LaPdSn(11-21) slab in #189, PdSn-terminated, with La beneath by DFT-r2SCAN => work function Φ 3.87 eV
Sc3Bi2Te(010) slab in #12, Sc2BiTe-terminated, with Sc2Bi2 beneath by r²SCAN+rVV10 => work function Φ 3.61 eV
Ni3ZnB2 in C2/m, (001) surface, ending in Zn over Ni by DFT-r2SCAN => work function Φ 3.74 eV
ZrRhGa(10-10) slab in #189, terminated by half a layer of Ga, with Rh beneath by DFT-r2SCAN => work function Φ 4.26 eV
Hf3Ge(001) slab in #86, terminated by Hf (out of HfGe), with Ge (out of HfGe), Hf, 2 Hf, Hf, HfGe and HfGe beneath by DFT-r2SCAN => work function Φ 3.97 eV
Y4PdAu3 in Pmm2, (011) surface, ending in half a plane of Au over Au and Y by DFT-r2SCAN => work function Φ 3.57 eV
BaAuSn3(101) slab in #107, terminated by half a layer of Ba, with Sn and Sn beneath by DFT-r2SCAN => work function Φ 2.90 eV
LaPdGa(100) slab in #62, Pd-terminated, with Ga beneath by DFT-r2SCAN => work function Φ 3.80 eV
YPt2B2C(101) slab in #139, Y-terminated, with Pt beneath by DFT-r2SCAN => work function Φ 2.61 eV
PaPt5(100) slab in #216, terminated by half a layer of Pt, with 2 Pt beneath by DFT-r2SCAN => work function Φ 5.18 eV
ScZr3N(111) slab in #221, ScZr3-terminated, with N beneath by DFT-r2SCAN => work function Φ 4.11 eV
CrB-type NbB(010) slab in #63, Nb-terminated, with B beneath by DFT-r2SCAN => work function Φ 3.92 eV; vs measured: NbB (Cmcm): work function 3.61 eV (298 K)
CaYPt4Si4(100) slab in #99, YPt2Si2-terminated, with CaPt2Si2 beneath by DFT-r2SCAN => work function Φ 4.36 eV
Sc6FeAs2(0001) slab in #189, Sc3Fe-terminated, with Sc3As2 beneath by DFT-r2SCAN => work function Φ 3.51 eV
ordered Hf0.5Ti0.5As(0001) slab in #186, As-terminated, with Hf beneath by DFT-r2SCAN => work function Φ 5.65 eV
V6Si5 in Ibam, (110) surface, ending in Si over Si and Si by DFT-r2SCAN => work function Φ 4.89 eV
MoCr2MnAl2(100) slab in #99, MoCrAl-terminated, with CrMnAl beneath by DFT-r2SCAN => work function Φ 3.88 eV
ThAu2In(111) slab in #225, terminated by half a layer of In, with Au beneath by DFT-r2SCAN => work function Φ 4.23 eV
BiRuO4(110) slab in #15, O-terminated, with Ru beneath by DFT-r2SCAN => work function Φ 5.50 eV
Ti5Ga4(10-11) slab in #193, Ti-terminated, with Ga and Ti beneath by DFT-r2SCAN => work function Φ 4.05 eV
HfZr3N(100) slab in #31, terminated by 2 Zr, with HfZrN beneath by DFT-r2SCAN => work function Φ 3.09 eV
SrCu2Sn2(001) slab in #12, Sn-terminated, with Cu beneath by DFT-r2SCAN => work function Φ 4.51 eV
3R-CaGe2(10-11) slab, Ge-terminated, with Ca beneath by DFT-r2SCAN => work function Φ 4.07 eV
orthorhombic Co2Si(013) slab, Co2Si-terminated, with Co2Si beneath by DFT-r2SCAN => work function Φ 4.83 eV
Ba3Sc2TaO9 in P-3m1, (0001) surface, ending in Sc over BaO3 by DFT-r2SCAN => work function Φ 1.51 eV
Y2RuPt(102) slab in #123, Y2RuPt-terminated, with Y2RuPt beneath by DFT-r2SCAN => work function Φ 3.57 eV
Fe7Co(001) slab in #71, terminated by 2 Fe, with 2 Fe and FeCo beneath by DFT-r2SCAN => work function Φ 4.91 eV
LiSi2B(001) slab in #137, Li-terminated, with Si beneath by DFT-r2SCAN => work function Φ 3.76 eV
L10 PdZn(100) slab, terminated by half a layer of Pd, with Zn beneath by DFT-r2SCAN => work function Φ 3.98 eV
Zr3GaC(010) slab in #63, terminated by 2 Ga, with 2 Zr beneath by DFT-r2SCAN => work function Φ 4.38 eV
Fe3Ga4(110) slab in #12, terminated by half a layer of Fe, with half a layer of Fe and Ga beneath by DFT-r2SCAN => work function Φ 4.48 eV
ordered Hf1.5Ti0.5N(011) slab in #38, terminated by half a layer of Hf, with Hf, N and Hf beneath by DFT-r2SCAN => work function Φ 3.88 eV